crystal & space group & system & functional & remark & result \\
\hline
tetragonal Zr$_2$MoAu & P4/mmm, tetragonal & - & WC & - & frequency of the lowest Γ-point optical mode (negative values denote imaginary frequencies) 108.4 1/cm \\
monoclinic ordered Sr$_{1.5}$Ca$_{1.5}$Ag$_2$Zn & C2/m, monoclinic & - & DFT-HSE06 & - & atomic volume 28.5 Å^3/atom \\
monoclinic ordered BaPdSi$_{1.5}$Ge$_{1.5}$ & C2, monoclinic & - & vdW-DF2 & - & enthalpy of formation -0.40 eV per atom \\
trigonal B$_3$PAsSb & P3m1, trigonal & +1.6% uniaxial strain along [0001], other dimensions held & DFT-PBEsol & - & computed band gap 0.36 eV \\
tetragonal Zr$_2$FeZn & P4/mmm, tetragonal & - & WC & - & density of electronic states g(E) within roughly 0.2 eV on either side of the Fermi level 0.689 states/eV per atom; Fermi-surface average of v$_F$ 3.181 10⁵ m/s; near-E$_F$ spin polarization 17.25 %; maximum site-projected spin moment 0.843 Bohr magnetons \\
trigonal Zr$_2$SnPtTe$_8$ & P3m1, trigonal & - & rVV10 & without LO-TO splitting & highest-frequency Γ mode without LO–TO splitting 201 1/cm \\
orthorhombic HfTiMoCu & Imm2, orthorhombic & - & SOGGA & - & density of electronic states g(E) within roughly 0.4 eV on either side of the Fermi level 0.740 states/eV per atom \\
orthorhombic YCoC$_2$ & Amm2, orthorhombic & - & DFT-PBEsol & - & density of electronic states g(E) within roughly 0.2 eV on either side of the Fermi level 0.398 states/eV per atom; Fermi-surface average of v$_F$ 2.337 10⁵ m/s; polarization-averaged intraband plasma energy 2.266 eV; bulk resistivity × MFP, directional mean 24.79 10⁻¹⁶ Ω m² \\